Calculations on C on O's site next to N on O's site in HfZrO4 (space group Pc) (polar orthorhombic phase, Hf and Zr in alternate (001) planes, charge +3, at a 4-fold site of O and a 3-fold site of O, C1 symmetry) with HSE06 at r2SCAN's lattice (remark: the structure may be metastable in r2SCAN) yield a C–N bond length at the defect of 1.300 Å.